crystal  theory  result
CH₃CH₂CHC(ads) on the mixed Ni–Si termination of NiSi(010) (unit cell edges b < a < c)  rev-vdW-DF2  shortest C–Si bond length between adsorbate and surface 1.89 Å; shortest C–Ni bond length between adsorbate and surface 2.19 Å; longest carbon-carbon bond length in the adsorbate 1.53 Å
Si-terminated PtSi(011) slab (axes b < a < c) carrying adsorbed CH₃  rev-vdW-DF2  shortest C–Si bond length between adsorbate and surface 1.88 Å; C–H bond distance in the adsorbate 1.10 Å